DFT results

Calculations on tetragonal AgCd2AlS4 (I-42m) with HSE06 hybrid DFT yield a computed band gap of 2.47 eV.
Calculations on ZrTe2Br2 (C2/m) with HSE06+D3 yield a computed band gap of 0.39 eV.
With r2SCAN+rVV10, we obtain for 1T-RhTe2 (P-3m1) an exfoliation energy of 44.1 meV/Å² and an exfoliation energy without the dispersion term of 25.78 meV/Å².
With r2SCAN meta-GGA, we obtain for tetragonal CaLa2S4 (I-42d) a bulk modulus of 67 GPa.